At the HSE level, an O vacancy with Mg in place of Hf beside it near the interface of amorphous HfO2 on amorphous In2O3 (0.0 Å from interface 1 on the amorphous HfO2 side) (remark: one site in one model; this method missed its lab check) shows a transition level above valence band of amorphous In2O3 (+2/0) of 1.38 eV.